Calculated properties

formula; space group; system; method; remark; result
Al2RuPd; Fm-3m; on the lattice of Hf2RuPd; optB88-vdW; -; density of states within about 0.2 eV of the Fermi level 0.541 states/eV per atom
orthorhombic Ni₅Mn; Cmmm; shear strain of +3.38% between the [100] and [010] directions; HISS; -; "density of states within about 0.2 eV of the Fermi level 0.248 states/eV per atom; spin polarisation near the Fermi level -8.86 %; largest spin moment on one atom 4.309 μB"
MgHf2Sn; P4/mmm; -; optB86b-vdW; -; "density of states within about 0.2 eV of the Fermi level 0.781 states/eV per atom; mean Fermi velocity 4.369 10⁵ m/s"
Ta3VMo2; P4/mmm; -; DFT (PBEsol); -; "density of states within about 0.2 eV of the Fermi level 1.039 states/eV per atom; shear modulus (Hill average) 67.86 GPa; Young's modulus (Hill average) 185.2 GPa; elastic constant C11 362.0 GPa; elastic constant C12 148.2 GPa; elastic constant C13 170.8 GPa"
orthorhombic SnInY₂; Amm2; -; HSE06 hybrid DFT; -; "density of states within about 0.2 eV of the Fermi level 0.571 states/eV per atom; mean Fermi velocity 4.396 10⁵ m/s"
tetragonal RuTi₄; I4/m; -; r²SCAN+SOC; -; density of states within about 0.2 eV of the Fermi level 1.253 states/eV per atom
orthorhombic In₃CuLa₄; Pmm2; -1% uniaxial strain parallel to [010]; HISS+SOC; -; density of states within about 0.2 eV of the Fermi level 0.678 states/eV per atom
tetragonal CoYSi; P4/nmm; -; r2SCAN meta-GGA; -; "density of states within about 0.2 eV of the Fermi level 0.513 states/eV per atom; spin polarisation near the Fermi level 14.68 %; largest spin moment on one atom 0.125 μB"
ScAg5; P4/mmm; -; DFT (PBEsol); -; "density of states within about 0.2 eV of the Fermi level 0.427 states/eV per atom; elastic constant C11 106.7 GPa; elastic constant C12 115.4 GPa; elastic constant C13 98.75 GPa; elastic constant C33 129.9 GPa; elastic constant C44 50.94 GPa"
monoclinic FeV₂NbTi₂; C2/m; (100) biaxial strain, ε∥ = -4.5%, ε⊥ = 0; r2SCAN meta-GGA; doubtful: the average over energy may be far from the value at the Fermi level itself, and can even change the other way; density of states within about 0.2 eV of the Fermi level 0.751 states/eV per atom
tetragonal NiRhCaSi₂; I4̄m2; -; HSE06 hybrid DFT; -; density of states within about 0.2 eV of the Fermi level 0.429 states/eV per atom
AlB2-type yttrium disilicide; -; +1.6% uniaxial strain parallel to [0001]; MN12-SX; -; "density of states within about 0.2 eV of the Fermi level 0.581 states/eV per atom; mean Fermi velocity 7.097 10⁵ m/s"